| Compound | Space group | Method | Remark | Top optical phonon [cm-1] |
|---|---|---|---|---|
| CaRbSbI₆ | P312 | PET-OMAD-S (machine-learned potential) | without LO-TO splitting | 185 |